{"formula": "L12 PdAu3", "sg": "Pm-3m, No. 221", "xc": "DFT-PBE", "mixing energy relative to Au and Pd in the Fm-3m structure [meV/atom]": -72.57}
{"formula": "L12 Pd3Au", "sg": "Pm-3m, No. 221", "xc": "r2SCAN+rVV10", "mixing energy relative to Au and Pd in the Fm-3m structure [meV/atom]": -63.39}